DFT results

Y2CuAu4Al3 intermetallic (space group P-4m2) by r2SCAN meta-GGA => ε″ (interband, 0.5 eV) 95, ε″ (interband, 0.75 eV) 48, ε″ (interband, 1 eV) 32, ε″ (interband, 1.25 eV) 22, ε″ (interband, 1.5 eV) 23, ε″ (interband, 2 eV) 8.6
BaBPO5 (space group P3121) by r2SCAN meta-GGA => energy separation between the two highest valence bands 0.36 eV